Calculated properties

[r²SCAN+D3(BJ)] Se6 Sn1 Ti2 (R-3) (remark: without LO-TO splitting): highest optical phonon frequency at Γ = 290 cm-1
[DFT-PBEsol] TaIr2B4 (Immm) (remark: without LO-TO splitting): highest optical phonon frequency at Γ = 767 cm-1
[DFT-r2SCAN] Br6 In2 La1 Rb1 (R3) (remark: without LO-TO splitting): highest optical phonon frequency at Γ = 152 cm-1
[DFT-HSE06] Ba1 O6 W2 (C2/m) (remark: without LO-TO splitting): highest optical phonon frequency at Γ = 788 cm-1
[MACE-MPA-0 (machine-learned potential)] Ca1 Ir1 La1 (I4mm) (remark: without LO-TO splitting): highest optical phonon frequency at Γ = 193 cm-1
[PET-OMat-S (machine-learned potential)] Al3 Ni1 Ti2 (P3m1), at the lattice parameters of Ti2AgAl3 (remark: without LO-TO splitting): highest optical phonon frequency at Γ = 250 cm-1
[DFT-r2SCAN] Be1 Cu2 S3 Se1 Sn1 (P1), pressurized to 5 GPa (remark: without LO-TO splitting): highest optical phonon frequency at Γ = 557 cm-1
[GFN1-xTB (tight binding)] ordered PbSe0.5Te0.5 (P4/nmm), +2.4% biaxial (001) strain at constant perpendicular cell length (remark: without LO-TO splitting): highest optical phonon frequency at Γ = 172 cm-1
[PET-OMAD-S (machine-learned potential)] Sc3 Zr1 (Pmm2) (remark: without LO-TO splitting): highest optical phonon frequency at Γ = 201 cm-1
[SOGGA11] Hg3ZnTe4 (Amm2) (remark: without LO-TO splitting): highest optical phonon frequency at Γ = 165 cm-1
[r²SCAN+D3(BJ)] N2 Si1 (Pa-3) (remark: without LO-TO splitting): highest optical phonon frequency at Γ = 1029 cm-1
[DFT-PBEsol] Bi1 In2 Sb1 Se4 (P2/m), +1.6% biaxial (001) strain at constant perpendicular cell length (remark: without LO-TO splitting): highest optical phonon frequency at Γ = 131 cm-1
[vdW-DF2] HfPdAuGa (F-43m) (remark: without LO-TO splitting): highest optical phonon frequency at Γ = 105 cm-1
[MACE-MPA-0 (machine-learned potential)] ordered CsLi2As0.5Sb0.5 (Pmm2) (remark: without LO-TO splitting): highest optical phonon frequency at Γ = 408 cm-1
[DFT-HSE06] ordered Cd0.25Zn0.75Se (P-4m2), +0.75% (110) biaxial strain (remark: without LO-TO splitting): highest optical phonon frequency at Γ = 230 cm-1
[DFT-r2SCAN] Ba2OsH6 (Fm-3m) (remark: without LO-TO splitting): highest optical phonon frequency at Γ = 1858 cm-1